Simulation summary

Calculations on a surface Co atom (bonded to H and 9 Co; level with the adsorbate-free surface's top heavy atom; one of 3 alike) beside reacted HI (split into I (on Co) and H (on Co)) on adsorbate-free Co (0001) facet (coverage 1.19 per nm²) with PBEsol ΔSCF on r²SCAN+rVV10 geometries (remark: its lab check passed, but had no case like this; other products may be lower; about the mean of a spin-split line) yield a Co 2p3/2 core-level shift with respect to the substrate line of -0.16 eV.